1. chlorinated monoclinic HfO2(-111), with 2.3 terminal Cl and 6.9 bridging Cl per nm², recoil ejection of Cl from the surface, kick along the outward normal to the Cl atom, which has 3 Cl-Hf bonds to the surface and lies 0.47 Å below the highest atom, 1.31 nm² cell at 0 K, one trajectory after a recoil of 5.999 eV: r2SCAN molecular dynamics (remark: the fragment may still share charge with the slab where its flight was stopped) greatest force pulling the Cl back 2.30 eV/Å, rise of the Cl at the greatest force 0.79 Å, angle of its flight from the normal (as the Cl comes clear) 14 degrees, kinetic energy of its lateral motion (as the Cl comes clear) 0.08 eV, kinetic energy of the slab (as the Cl comes clear) 0.33 eV, largest displacement in the slab (as the Cl comes clear) 0.68 Å